First-principles data

- NaGaO2 (space group Pna21), (010) surface, atoms: as cut: band alignment in G0W0 (on r2SCAN's bands) IP (G0W0) 8.39 eV, EA (G0W0) 2.56 eV
- Pb2IBrF2 (space group P4/nmm), (110) facet: band alignment in G0W0 (on r2SCAN's bands) IP (G0W0) 7.20 eV, EA (G0W0) 3.59 eV
- Pb3Ti2O7 (space group I4/mmm), (001) surface: band alignment in G0W0 (on r2SCAN's bands) (remark: the crystal distorts in a learned potential) IP (G0W0) 5.40 eV, EA (G0W0) 2.57 eV, VBO relative to Si (G_0W_0, lowest-energy facet, positive for a VBM below that of Si) -0.53 eV, lowest carrier injection barrier from silicon in single-shot GW -0.53 eV, G₀W₀ quasiparticle conduction-band discontinuity at the lowest-energy face with respect to Si 2.05 eV
- Zn2AlO2N (space group Cmc21), (100) surface: band alignment in G0W0 (on r2SCAN's bands) IP (G0W0) 7.28 eV, one-shot GW electron affinity at the most stable facet 3.36 eV
- HgGa2S2 (mercury gallium sulfide) (space group R-3m), (0001) facet: band alignment in G0W0 (on r2SCAN's bands) IP (G0W0) 6.47 eV, EA (G0W0) 4.02 eV, G0W0 valence band offset (hole barrier) from GaAs at the most stable surface 0.74 eV, limiting band-offset barrier for carriers from GaAs (G₀W₀) 0.14 eV, ΔE_c relative to GaAs (G0W0, most stable surface) 0.14 eV
- Cs2SiF6 (space group Fm-3m), (111) facet: band alignment in G0W0 (on r2SCAN's bands) IP (G0W0) 10.97 eV, one-shot GW electron affinity at the most stable facet -1.19 eV
- BiNbO4 (bismuth niobium oxide) (space group I41/a), (101) facet: band alignment in G0W0 (on r2SCAN's bands) IP (G0W0) 6.67 eV, one-shot GW electron affinity at the most stable facet 2.40 eV
- TlDyS2 (thallium dysprosium sulfide) (space group R-3m), (10-14) facet: band alignment in G0W0 (on r2SCAN's bands) (remark: 4f levels left out) IP (G0W0) 5.15 eV, EA (G0W0) 2.59 eV